| crystal | space group | case | method | remark | result |
|---|---|---|---|---|---|
| H at the asymmetric 60° grain boundary (-9 3 4)/(-5 -1 20) in C11b MoSi2 | - | lowest arrangement found, 3.32 solute atoms per nm² | r2SCAN | not checked against measurements; the solute changed the boundary's structure | average segregation energy per solute atom relative to the most stable site in bulk MoSi$_{2}$ (negative if bound) -1.24 eV |
| the reaction CHNH* → CH* + NH* on N/Ti-terminated TiN(100) | - | - | optB88-vdW//rev-vdW-DF2 | the same calculation in rev-vdW-DF2 missed its lab check | E$_{TS}$ − E$_{IS}$, with the adsorbed reactant as initial state 1.75 eV |
| W(110)/amorphous HfO$_{2}$/W(110) stack | - | mean line of the regular Hf atoms 3 to 5.5 Å from the metal in the amorphous HfO2 in a stack | LAK ΔSCF on r2SCAN geometries | one small model of the interface; the stack has a lower, rebuilt form; the oxide's binding energies are probably too high | Hf 4f binding-energy shift from gaseous HfF$_{4}$ (Fermi-level reference for the solid, vacuum-level reference for the gas) -8.34 eV |
| P21/c monoclinic phase of ZrO$_{2}$ with Bi dopants at 12.5% of cation sites and charge-neutralizing O vacancies at 3.12% of sites | - | fully relaxed Zr$_{28}$Bi$_{4}$O$_{62}$ supercell, one special quasi-random structure | r2SCAN+rVV10 | the monoclinic phase is strongly distorted | average Z*$_{Born}$(Bi) 4.45 e; average Z*$_{Born}$(Zr) 5.34 e; average Z*$_{Born}$(O) -2.70 e |
| OH-terminated amorphous SiO$_{2}$ (4.1 OH nm⁻²) | - | reaction O-[C6H12BO2]* + MoCl5 → O-MoCl4* + [C6H12BO2]Cl at a full inhibitor layer of pinacolborane (bound by HBpin + H* → BC6H12O2* + H2; 2.8 per nm²), less one molecule per cell,, 1.45 nm² slab cell, gas phase at 10 Pa | transition-state theory on HSE06-D3(BJ)//r2SCAN+rVV10 | not checked against measurements; one patch of a glass that a learned potential made; the slab has a lower form; with estimated vibrations | log10 k$_{fwd}$ (k$_{fwd}$ in s⁻¹, adsorbed reactant) at 400 °C -2.6 |
| hexagonal Pt$_{2}$YB | P6$_{2}$22, no. 180 | r²SCAN geometry | r2SCAN + Boltzmann transport with a constant mean free path | this method missed its lab check; the mean Hall coefficient's sign depends on the scattering that is assumed; the bands' parts of the mean Hall coefficient nearly cancel, so unequal scattering could change even its sign | low-field ordinary Hall constant at 295 K for a field applied along the a direction (positive if hole-like) 9.33 ×10⁻¹⁰ m³/C; low-field ordinary Hall coefficient R$_{H}$ at 295 K for B ∥ c 1.92 ×10⁻¹⁰ m³/C; low-field ordinary Hall constant at 295 K, averaged over field directions (positive if hole-like) 6.86 ×10⁻¹⁰ m³/C |
| Si dangling bond (three C back bonds) near the interface of SiO$_{2}$ with the polar faces of 4H-SiC | - | 0.8 Å into the 4H-SiC from interface 1, the Si face, (0001), of 4H-SiC against SiO2, total charge 0, reaction: Si-H → bare Si + H in a nearby bond | r2SCAN | one path at one site in one model; the bonds that change differ from those named; a lower spin state wasn't relaxed; the same calculation in HSE06 missed its lab check | energy of the transition state relative to the neutral passivated site alone 3.95 eV |
| the reaction H2* + F* → HF* + H* on Mo(321) | - | - | rev-vdW-DF2 | - | r‡(H–H), breaking bond 1.22 angstrom; H-F separation at the saddle point for the nascent bond 1.03 angstrom; magnitude of the imaginary vibrational wavenumber at the saddle point, slab kept rigid 185 cm⁻¹; Bader charge on the adsorbate in the transition state (net) -0.58 e; zero-point energy correction to the forward activation energy 0.01 eV |